According to PBEsol, SrMg2Cd2 intermetallic [I4/mmm] (remark: without LO-TO splitting) has a maximum zone-center phonon frequency (no LO-TO splitting) of 224 1/cm. According to PBEsol, RuCo4NiAl2 intermetallic [R-3m] has a net spin moment of 0.83 μB/atom. At the r2SCAN level, CoAgInBi intermetallic [Pmn21] (-0.75% uniaxial strain along [100]) shows a density of states within about 0.2 eV of the Fermi energy of 0.548 states/eV per atom, a strain energy Es of 0.211 meV atom⁻¹ and a tension-positive uniaxial stress of -0.387 GPa. At the r2SCAN level, strontium titanium hydride (SrTiH4) [R-3m] (at 4 GPa) shows an a of 3.446 angstrom, a cell length c of 17.77 angstrom, a density ρ of 3.803 g/cm³, a mean distance to the closest neighbouring atom of 1.980 angstrom, a shortest H–X distance (X in the first shell) of 1.839 angstrom and a distance from H to its farthest first-shell neighbor of 2.517 angstrom. At the evGW0@r2SCAN level, HfSi3C4 [Amm2] (Pm order) shows a median ħω of optical transitions of 6.293 eV. At the PBEsol level, lithium niobium telluride (LiNbTe2) [P63/mmc] shows a θD from the mean sound velocity of 275.3 K. At the r2SCAN level, Sc5Sb4Se [I4/m] shows a bulk elastic modulus of 73 GPa. At the r2SCAN level, ordered Sr0.25Ca1.75Ni [P1] (+4.5% biaxial strain in the (100) plane, other dimensions held) shows a density of states within about 0.4 eV of the Fermi energy of 0.826 states/eV per atom, a strain energy Es of 18.70 meV atom⁻¹ and an average of the two in-plane principal stresses (tension taken as positive) of 1.940 GPa. At the PET-OMAD-S (machine-learned potential) level, palladium tin germanide (Pd5SnGe) [P4/mmm] shows a heat of formation of -0.55 eV atom⁻¹. According to r2SCAN, yttrium scandium oxide (YSc3O6) [R-3] has a median ħω of optical transitions of 8.450 eV. At the r2SCAN level, KIBr6 [P-1] shows a calculated E_gap of 2.05 eV. At the r2SCAN level, Fe5PtPdNi intermetallic [Amm2] shows a density of states within about 0.4 eV of the Fermi energy of 0.696 states/eV per atom, a near-EF spin polarization of -62.11 % and a max. atomic spin moment ms of 2.981 μB. At the HSE06+D3(BJ) level, C3H12InN [R3m] shows a conduction-band effective mass of 1.36 m_0. At the PET-OMat-S (machine-learned potential) level, cadmium telluride (CdTe) [P42/mnm] (+2.25% shear strain between [001] and [110]) shows a strain energy Es of 0.540 meV atom⁻¹ and a shear stress component of 0.205 GPa. At the r2SCAN level, magnesium cadmium zinc sulfide (MgCd3Zn2S6) [P3m1] (-3% biaxial strain in the (11-20) plane, other dimensions held) (remark: doubtful: two programs disagree under PBEsol) shows a strain energy Es of 21.46 meV atom⁻¹. At the LDA level, nickel aluminum silicide (Ni9Al2Si) [P4/mmm] (at 6 GPa) shows a density of states within about 0.4 eV of the Fermi energy of 0.936 states/eV per atom. At the r2SCAN level, Sc2GaSb [Cmcm] (-1.2% uniaxial strain along [001]) shows a density of states within about 0.2 eV of the Fermi energy of 0.430 states/eV per atom, a strain energy Es of 1.091 meV atom⁻¹ and a tension-positive uniaxial stress of -1.217 GPa. At the EAM (force field) level, TiCo6Pt5 [Cmmm] shows a softest optical mode frequency at q = 0 (negative if unstable) of 76.44 1/cm. At the r2SCAN level, barium strontium hafnium sulfide (BaSrHfS4) [Cmmm] (+1% biaxial strain in the (001) plane, other dimensions held) (remark: doubtful) shows an orientationally averaged effective hole mass (harmonic average) of 0.900 m_0. According to HSE06, UPd4Al intermetallic [F-43m] (remark: doubtful: a missing or small moment may come from starting with too little spin, or none) has a density of states within about 0.2 eV of the Fermi energy of 0.662 states/eV per atom. At the PBEsol level, lanthanum ruthenium iron oxide (LaRu2FeO6) [R3] (+1.2% biaxial strain in the (0001) plane) (remark: doubtful) shows a V/N of 11.3 Å^3/atom. At the PBEsol level, Pb3WO6 [Fm-3m] shows a heat of formation of -1.36 eV atom⁻¹. According to PET-OMAD-S (machine-learned potential), magnesium cadmium tin selenide (MgCd2Sn2Se5) [R3m] (R3m order with 30% unlike pairs) has a G_VRH of 24.58 GPa, a Hill-averaged Young's modulus of 64.68 GPa, a C11 of 87.91 GPa, a C12 of 37.65 GPa, a C13 of 46.81 GPa and a C33 of 88.89 GPa. At the BLYP level, BaSrScFeO6 [F-43m] (on the lattice of BaSrScTiO6) shows a max. atomic spin moment ms of 2.226 μB.